Simulation summary

* CaGa₃Ni (space group No. 221): r2SCAN compression modulus 74 GPa
* Ge₂MnO₆ (310) (space group No. 58): r2SCAN specific surface energy 1.14 J/m^2
* AsBi₂In₂Na₂Sb₅ (space group No. 6): r2SCAN density 5.67 g/cm^3, energy above the convex hull of competing phases 25 meV per atom, cohesive energy per atom 2.50 eV atom⁻¹
* Cs4HgCdSn2 (space group C2/m), (110) surface: r²SCAN+rVV10 specific surface energy 0.30 J/m^2
* Gd₅O₁₂Sc₃ (space group No. 2): HSE06, on the structure from r²SCAN, of the electrons alone, at long wavelengths refraction index 2.041, linear birefringence 0.056
* SmRhBi (space group Pnma): phonons alone in r²SCAN, at 300 K electron MFP at 300 K from r²SCAN 3.4 nm
* Re₄TiW₅ (space group No. 166): r2SCAN average interband ε2 from 800 to 2500 nm 71.1, spectrally averaged (700–1350 nm) volume-normalised absorption of a small nanosphere in water 3.8 μm² per μm³, spectrally averaged (400–700 nm) volume-normalised absorption of a small nanosphere in water 10.2 μm² per μm³
* Cs₂SiSnTe₄ (space group No. 14), temperature: 300: Boltzmann equation in PET-MAD, on a structure that the potential relaxed and DFT didn't directionally averaged lattice contribution to the thermal conductivity at 300 K (MLFF + BTE) 0.16 W m⁻¹ K⁻¹, κL along the highest-κL direction (BTE, MLIP, 300 K) 0.16 W m⁻¹ K⁻¹, smallest eigenvalue of κ_lat (ML potential, phonon BTE, T = 300 K) 0.16 W m⁻¹ K⁻¹, anisotropy factor κ_lat(max)/κ_lat(min) at T = 300 K from the BTE with MLIP force constants 1.04, κL,avg (300 K, isotopically pure, BTE, MLIP) 0.16 W m⁻¹ K⁻¹, average phonon broadening relative to mode frequency at 300 K from the BTE with a machine-learning force field 7.54 %